First-principles data

HSE06 run on Mn2Pd3(101) surface (space group I4/mmm), t_film = 9.0 Å (remark: not the ground state) finished: work function = 3.94 eV
r2SCAN run on Co2NiCuAl4 (space group P4mm), Mn substituting for Ni, 1 in 4 (remark: doubtful) finished: substitution energy = 1.15 eV
N12 run on Rb2NaRhF6(110) surface (space group Fm-3m), t_film = 9.0 Å finished: ionization energy = 5.00 eV
SevenNet-0 (machine-learned potential) run on CdZnGe2O6 (space group C2/c) finished: formation energy = -1.55 eV per atom
LDA run on ordered Hf0.75Ti0.25Al2 (space group R3m) finished: density of states within about 0.4 eV of the Fermi level = 0.421 states/eV per atom
HISS run on BaVS3 (space group Cmc21), (110) surface, 17.2 Å film finished: magnetic moment = 0.20 μB per atom
AM05 run on NbB4 (space group C2/m) finished: calculated band gap = 0.00 eV
vdW-DF-C09 run on Mg3ZnGe2O8 (space group R-3m) finished: electron effective mass = 0.28 electron masses
HSE06 run on ilmenite CdSnO3 (space group R-3), Si substitutional on Sn (SiSn), substitution level 1/8 finished: calculated widest gap near the Fermi level = 2.770 eV, calculated gap between filled and empty levels = 2.770 eV; vs observed: undoped CdSnO3 (ilmenite, R-3): band gap 3.07 eV
MACE-MPA-0 (machine-learned potential) run on Zr3Co2Ga4 (space group C2/m) finished: shear modulus (Hill average) = 60.37 GPa, Young's modulus (Hill average) = 154.7 GPa, Poisson's ratio (Hill average) = 0.281, longitudinal speed of sound in a polycrystal = 5.209 km/s, transverse speed of sound in a polycrystal = 2.873 km/s, elastic Debye temperature = 371.4 K
vdW-DF2 run on In2GeTe6 (space group C2/c) (remark: doubtful: it includes the strain energy of another functional's geometry) finished: formation energy = 0.02 eV per atom
LDA run on Ca3Mg2In3(010) surface (space group Immm), t_film = 7.4 Å (remark: doubtful: it includes the strain energy of another functional's geometry) finished: surface energy = 0.85 J/m²
HSE06 run on CaCl2, (101) film, about 14 Å thick finished: calculated band gap = 6.44 eV
MACE-MPA-0 (machine-learned potential) run on Mg4La4N4SO3 (space group Cm) (remark: doubtful: the cell and its end members may not have kept one structure) finished: energy of mixing from MgLaNO and MgLaNS in the Pmc21 structure = 61.76 meV/atom
r2SCAN+SOC run on TaNbSn (space group I4mm), (100) surface, 8.8 Å film finished: density of states within about 0.2 eV of the Fermi level = 0.684 states/eV per atom
HSE06 run on TiCu2Al (space group Fm-3m), In substituting for Al, 1 in 8 (remark: doubtful: it includes the strain energy of another functional's geometry) finished: substitution energy = 0.64 eV
r2SCAN run on PuSbTe(100) surface (space group P4/nmm), t_film = 6.4 Å finished: density of states within about 0.2 eV of the Fermi level = 0.812 states/eV per atom, spin polarisation near the Fermi level = 51.58 %, largest spin moment on one atom = 4.935 μB
r2SCAN run on Cs2BaCd2Te4(010) surface (space group C2/m), t_film = 7.1 Å finished: electron affinity = 2.57 eV
WC run on TiTaSn4 (space group I4/mcm), Zr substituting for Ta, 1 in 4 finished: density of states within about 0.4 eV of the Fermi level = 0.724 states/eV per atom
r2SCAN run on TlCr3Se5 (space group P-1), Ni substitutional on Cr (NiCr) (site 3 of 4), substitution level 1/12 (remark: doubtful: it includes the strain energy of another functional's geometry) finished: substitution energy = 1.76 eV
HISS run on Sr2ZnS3 (space group Pnma) finished: calculated widest gap near the Fermi level = 3.787 eV, calculated gap between filled and empty levels = 3.787 eV
r2SCAN run on Rh3PtTe8 (space group C2/m), neutral Rh-on-Te antisite defect (RhTe) (site 1 of 3), 36 atoms per supercell, pure elements as reference (remark: doubtful: the cell, or its vacuum, may be too small for this result) finished: formation energy = 2.54 eV
r2SCAN run on L12 TaRh3, Pb substitutional on Ta (PbTa), substitution level 1/8 finished: substitution energy = 2.48 eV
PBEsol run on La2Y3(10-11) surface (space group R-3m), t_film = 9.3 Å finished: surface energy = 1.11 J/m²